trigonal ordered Ga0.25Al0.75N (P3m1) was studied in r2SCAN meta-GGA, where its volume per atom equals 10.8 Å³ per atom.